First-principles data

Formula, Symmetry, System, Functional, Remark, Substitution energy [eV]
CsCl-type RhIn, Pm-3m, "Mn substituting for Rh, 1 in 16", r²SCAN+rVV10, -, 2.15
Al5Ga, "P-3m1, #164", "lead substituting for gallium, 1 in 4", MS-PBEl, -, 1.23
β-As2Te3, R-3m, "B substituting for Te (6-fold site), 1 in 21", HSE06+D3(BJ), doubtful: it includes the strain energy of another functional's geometry, 2.72
C2Co2Sr, "I4/mmm, #139", "nickel substituting for cobalt, 1 in 10", PBEsol, -, 0.62
Ge5Se5SnTe, "P3m1, #156", "bismuth substituting for tin, 1 in 4", SevenNet-l3i5 (machine-learned potential), -, 0.41
ZrAu2Al, Fm-3m, "Ti substituting for Zr, 1 in 8", HSE06, -, 0.50
GaSn3Sr2Zn4, "P-4m2, #115", "indium substituting for tin (4-fold site), 1 in 12", r²SCAN+D3(BJ)-ATM, doubtful: it includes the strain energy of another functional's geometry, 0.05
Ir2Pt, "Cmcm, #63", "zinc substituting for platinum, 1 in 12", PET-OMat-S (machine-learned potential), -, -0.49
BiKSeTe, "R3m, #160", "chlorine substituting for selenium, 1 in 7", PBEsol, doubtful, -0.49
BaIrP, "P2_13, #198", "antimony substituting for phosphorus, 1 in 16", PBEsol, -, 1.16
Bi2Si3O9, P63/m, "Er substituting for Bi, 1 in 4", SevenNet-0 (machine-learned potential), -, -5.75
enargite-type copper selenophosphate, -, "iron substituting for copper (site 2 of 2), 1 in 12", PBEsol, -, 0.67
In5La3, "Cmcm, #63", "tin substituting for indium (site 3 of 3), 1 in 20", HSE06, -, -0.52
La3Se4, "I-43d, #220", "barium substituting for lanthanum, 1 in 12", HSE06, -, -0.27
AuPd5Sr8, "I-4, #82", "potassium substituting for strontium (next to 1 Au and 2 Pd), 1 in 16", HSE06, doubtful, 0.98
alpha-calcium difluoride, -, "zirconium substituting for calcium, 1 in 8", r²SCAN+rVV10, -, 4.07
CGeSiSn, "I2_12_12_1, #24", "boron substituting for carbon, 1 in 8", N12, doubtful: it includes the strain energy of another functional's geometry, -0.40
IrOTi3, "I4/mcm, #140", "indium substituting for iridium, 1 in 8", r2SCAN, -, 1.96
PdSO4, C2/c, "As substituting for O (site 2 of 2), 1 in 32", HSE06, doubtful: it includes the strain energy of another functional's geometry, 3.32
titania-II, "Pbcn, #60", "rhenium substituting for titanium, 1 in 8", mBEEF, doubtful: it includes the strain energy of another functional's geometry, 6.52
SrTa4O11, P6322, "Mn substituting for Ta (site 2 of 2), 1 in 8", HSE06, -, 8.03
InPd3Ti2, "P-3m1, #164", "scandium substituting for titanium (next to 3 In, 8 Pd and 3 Ti), 1 in 12", r2SCAN, -, -0.95
AuIn2, "Fm-3m, #225", "magnesium substituting for gold, 1 in 8", HSE06, doubtful, 1.24
rock-salt thorium(IV) carbide, -, "phosphorus substituting for carbon, 1 in 16", PBEsol, -, -1.96